Formula  Symmetry  Case  Theory  Remark  Result
monoclinic HfO2  -  substitutional La on the Hf site complexed with substitutional Ta on the Hf site, charge -1, spin 1/2, about C1 symmetry, nucleus: Ta with 7 O at 1.98 to 2.25 Å, part of the defect and with the most spin  HSE06  -  N↑ − N↓ in the atom's Voronoi cell 0.673 electrons; N_s↑ − N_s↓ in the atom's PAW sphere 0.079 electrons; integrated p spin density inside the atomic PAW sphere 0.001 electrons; N_d↑ − N_d↓ in the atom's PAW sphere 0.665 electrons; f-electron spin density integrated over the atomic PAW sphere 0.001 electrons
α-cristobalite SiO2(101) with 4.9 single silanols per nm²  -  band of the bend of SH bonded to Mo (one mode per cell) at the reacting site after the step O-MoOCl3* + H2S → O-MoOCl2(SH)* + HCl (earlier: MoOCl4 binds at O-H and loses Cl as HCl), 1.6 nm² cell  PBEsol  not checked against measurements; the product may have lower forms; less sure, as it couples to atoms that were held  infrared band strength per cell for out-of-plane polarisation 2.6 km/mol
indium gallium oxide (amorphous, 1 In per 5 Ga)  -  Ga atom (bonded to 4 O; 2.76 Å from the defect) at an O vacancy (charge 0; the missing O was bonded to 4 Ga; nearest metals Ga at 1.9 Å, Ga at 1.9 Å, Ga at 2.4 Å, Ga at 2.8 Å and Ga at 3.1 Å)  LAK on r2SCAN geometries  such values missed their lab check; a learned potential made the glass; includes a lasting rearrangement of the glass  C_Q (e²qQ/h) of ⁷¹Ga -11.0 MHz
alpha-Si3N4  P31c  substitutional Er on the Si site, 6c Wyckoff site, 4 N neighbors, mean distance 1.74 Å  HSE06  this charge state isn't settled  d_NN(Er–N) at q = -3 2.10 angstrom; distance of the Er atom from the lattice site, charge -3 0.23 angstrom
free-standing rutile (P42/mnm) GeO2(001) slab with 10 cation layers  -  2×2 supercell, 4 H2O adsorbed on each surface per 78 Å² cell  one-shot HSE06 on r2SCAN+rVV10 orbitals and geometries  the same calculation in r2SCAN+rVV10 missed its lab check  γ_surf (mean of both faces, relative to the crystal and free H2O at 0 K) 0.50 J m-2; ΔE per adsorbed H2O with respect to the clean film (negative when adsorption is favored) -2.036 eV
gaseous Cu(nacnac)(SMe2)  -  name: (dimethyl sulfide)(N,N'-dimethyl-2,4-pentanediiminato)copper  ωB97X-D3(BJ)  -  Hirshfeld partial charge on copper 0.28 e; Hirshfeld charge on the N,N'-dimethyl-2,4-pentanediiminato ligand -0.41 e; net Hirshfeld charge on the coordinated SMe₂ 0.13 e
monoclinic ZrO2  P21/c  substitutional Ca on the Zr site complexed with a vacancy on the O sublattice, charge -1, spin 1/2, on the O site with 3 Zr at a mean 2.09 Å, about C1 symmetry, nucleus: Zr with 7 O at 2.06 to 2.27 Å, 3.4 Å from the atom with the most spin  r2SCAN on HSE06 geometries  -  N↑ − N↓ in the atom's Voronoi cell 0.008 electrons
amorphous In-Ga oxide (In:Ga = 1:1)  -  In atom (neighbours O at 2.07, 2.07, 2.10 and 2.19 Å; H at 1.90 Å; nearest metal Ga at 3.29 Å; 1.9 Å from the defect) at an O vacancy holding two H (charge 0; as two H on metals; the missing O was bonded to 3 In and 1 Ga; nearest metals In at 1.9 Å, In at 2.1 Å, Ga at 2.4 Å, In at 2.5 Å and In at 3.9 Å)  r2SCAN  such values missed their lab check, which had only other elements; a learned potential made the glass; the sign means little, as η is near 1  ¹¹⁵In quadrupolar coupling constant C_Q -173 MHz; η (EFG) 0.95
bilayer of α-In2Se3-type In2Te3 (fourfold side down) in AbBcA BaAcB stacking  -  bottom-up stacking notation, uppercase anions  optB86b-vdW  not checked against measurements; rough, as the gap is nearly or fully closed; a layer's own planes slip at some shifts, so it may keep its form only by symmetry  valence-band maximum (VBM) vs. vacuum above the slab -5.600 eV; CBM energy referenced to the top-surface vacuum level -5.563 eV
1L MoS2 with 8.6 O_S substitutions per nm²  -  recoil ejection of MoO from the surface, 18.8 eV recoil along the outward surface normal applied to MoO as a unit, bridging ligands included, 3 Mo-S, 2 Mo-O and 2 O-Mo surface bonds, Mo 1.63 Å beneath the topmost atom, 1.40 nm² supercell, T = 0 K, single MD trajectory  r2SCAN molecular dynamics  -  potential energy change at 86.98 fs 12.61 eV; potential energy change at 107.1 fs 11.65 eV; potential energy change at 129.14 fs 12.31 eV; potential energy change at 153.56 fs 12.44 eV; potential energy change at 179.08 fs 12.50 eV; potential energy change at 206.17 fs 13.84 eV
aqueous cleavage of the Si-H bond of Si-H on the dimer of a nine-atom cage cut from Si(100) and capped with H (a cluster model of silicon) by NH2O⁻  -  3 additional explicit water molecules, 1 M etchant, associative pathway, not the lowest path found  r2SCAN-D4/SMD//B3LYP-D4  this method missed its lab check  free energy of activation ΔG_act (25 °C, max. rise from reactants or any prior minimum) 61.0 kJ mol⁻¹
CH3OH* → CH3O* + H* on Ru(0001) with 1.3 hfac ligands per nm² preadsorbed  -  1.59 nm² cell, hfac: hexafluoroacetylacetonate  harmonic transition-state theory on rev-vdW-DF2  this method missed its lab check on clean surfaces' barriers; the barrier may be too high, as the path starts above the reactants' lowest state; any barrier to entering the layer is left out  log10(s_r) at 300 °C, with s_r the reactive sticking coefficient without blocking by the layer -1.6
MgO  Fm-3m  substitutional Re on the Mg site, most stable configuration of each charge state  HSE06  the supercell may bias an open shell's anisotropy; not checked against measurements  lower bound over defect orientations of the formation energy change per unit tensile biaxial strain in the (001) plane, charge +1, Fermi level at VBM -68 meV/%; upper bound over defect orientations of the formation energy change per unit tensile biaxial strain in the (001) plane, charge +1, Fermi level at VBM -40 meV/%; minimum ∂E_form/∂ε over orientations, uniaxial tension along [110] with lateral relaxation, charge state +1, Fermi level at E_v -33 meV/%; maximum strain derivative of the defect formation energy over orientations, uniaxial tension along [110], charge state +1, Fermi level at the VBM -19 meV/%
reaction Cu(hfac)2* + H* → Cu(hfac)* + Hhfac* on Al-terminated θ-CuAl2(001) precovered with 10.9 H per nm²  -  1.83 nm² cell, Hhfac: hexafluoroacetylacetone (enol), hfac: hexafluoroacetylacetonate  r2SCAN+rVV10//rev-vdW-DF2  the same calculation in rev-vdW-DF2 missed its lab check on clean surfaces' barriers; the surface itself rearranges; the layer rearranges into a higher form than its reference, and a lower one may exist; it may split as it lands; only an estimate, as no saddle converged  transition-state energy relative to the separately adsorbed reactants 0.61 eV
SiH3SiH2SiH2/TaSi2(10-12) (Si termination, CH3 precoverage 7.9 nm⁻²)  -  slab area 1.53 × 10⁻¹⁴ cm² per cell  r2SCAN+rVV10//rev-vdW-DF2  the same calculation in rev-vdW-DF2 missed its lab check on clean surfaces; the surface itself rearranges; the layer rearranges into a higher form than its reference, and a lower one may exist; an adsorbed state may be short-lived; the layer has a lower arrangement that the search missed  change in E_ads with respect to the pristine surface (positive = less strongly bound) 1.76 eV
ordered ZnSe0.25S0.75  P-43m  substitutional P on the Se site, chemically ordered alloy  HSE06  the host's gap may be too narrow; not checked against measurements  (1+/0) CTL above the VBM 0.43 eV; (1+/0) CTL below the CBM 2.61 eV; (0/1-) CTL above the VBM 0.69 eV; (0/1-) CTL below the CBM 2.34 eV
amorphous multicomponent oxide with In, Ga and Zn cations in a mole ratio of 4:2:3  -  O atom (bonded to 1 In and 2 Ga; 2.84 Å from the defect) at an O vacancy with one H 2.2 Å away (charge -1; as H on metal; the missing O was bonded to 1 In, 1 Ga and 2 Zn; the metals nearest to the vacant site are Zn at 1.4 Å, Ga at 1.5 Å, Zn at 2.0 Å, In at 2.4 Å and Zn at 3.4 Å)  r2SCAN  not checked against measurements; a learned potential made the glass; it may ionize in a larger cell; metals trap two of the electrons, and in HSE06 such forms are almost never as stable as charge +1; without the cell's charged background, about 0.2 eV higher per unit of positive charge; with the core hole its sign may differ  initial-state O 1s binding energy relative to the average for oxygen in the defect-free film 0.38 eV; O 1s BE shift (initial state only, same atom, defective minus pristine) 0.05 eV
GaAs(110) with one OH on each surface Ga atom and one H on each surface As atom  -  surface O atom (bonded to Ga, and to Si of the adsorbate; level with the adsorbate-free surface's top heavy atom) beside the adsorbed product of the step O-H* + Si2Cl6 → O-Si(SiCl3)Cl2* + HCl (SiCl3 = trichlorosilyl), surface coverage 0.74 nm⁻²  HSE06 ΔSCF on r2SCAN+rVV10 geometries  its lab check passed, but had no case like this; the surface is metastable, as it has a lower form; the product may have lower forms  O 1s core-level binding energy (CLBE, from the surface's pre-adsorption vacuum level, aligned to one measured peak) 535.90 eV
slab model of the antipolar orthorhombic Pbca ZrO2 (001) surface (free-standing, 6 cation layers)  -  hkl with respect to a = 10.1 Å, b = 5.3 Å, c = 5.1 Å, bare surfaces, 1 Ge on Zr sites per 53 Å² supercell, dopants at the film centre  r2SCAN+rVV10  not checked against measurements  ECN_av(Ge) 5.7; average bond length d_avg at the Ge site 1.935 angstrom; mean Ge Bader charge 2.48 e; average change in host bond vectors far from the dopant sites 0.04 angstrom
second intermediate in the aqueous cleavage of the Si-C bond of SiF3-CH=CH2 (a cluster model of a low-k film, as made or after a plasma) by water  -  3 further explicit waters, in pure water, associative path; at this point: adduct  B3LYP-D4/C-PCM  -  Si-C bond distance (bond to the leaving group) 1.870 angstrom; new-bond length d(Si–O) 1.701 angstrom; entering group–reaction centre–leaving group bond angle 122 °
regular Si-Si bond near the SiO2/Si0.75Ge0.25(001) interface with Si0.75Ge0.25 strained to Si  -  1.6 Å from interface 1 on the Si0.75Ge0.25 side, at a site with 1 O and 3 Si nearest neighbours  HSE06  one site in one model  shortest distance across the site, Si-Si (charge state +1) 2.71 Å
Si(100)-(2×1)-H phase with all dimers doubly occupied as H–Si–Si–H  -  gain peak (mostly the antisymmetric deformation of CH3 bonded to N; the higher in wavenumber of 2 such) in the infrared difference spectrum (after less before, reacting groups only, field normal to the surface, 20 cm-1 line width) of the step Si-H* + Hf(NEtMe)4 → Si-Hf(NEtMe)3* + HNEtMe, computational cell 1.2 nm² in area  r2SCAN+rVV10  not checked against measurements; the product may have lower forms  IR intensity increase ΔI per cell, as one line of the same peak height 11 km/mol
Ir(111) with 0.25 ML of O in fcc hollows, (2×2)  -  band of the rock of CH2 bonded to two C (mixed with the twist of CH2 bonded to C and Ir; bend of CH bonded to two C and Ru; the higher in wavenumber of 2 such; one mode per cell) at the reacting site after the step Ru(EtCp)2 → C14H17Ru* + H* (Ru(EtCp)2 dissociates at a C-H bond of an ethyl's CH3), computational cell 1.0 nm² in area  rev-vdW-DF2  such values missed their lab check in r2SCAN+rVV10; the product may have lower forms  harmonic normal-mode frequency 834 cm-1
the aqueous oxidation of the Si-Si bond of SiF-Si at a corner of a ten-atom cage cut from silicon and capped with H, as on a (111) face (a cluster model of silicon) by peracetic acid with HF  -  3 further explicit waters, etchant at 1 mol/L, its parts already together, multistep oxidation  B3LYP-D4/C-PCM  this method missed its lab check  ΔG at 25 °C from the lower to the upper of the two points defining the ωB97M-V barrier 79.7 kJ mol⁻¹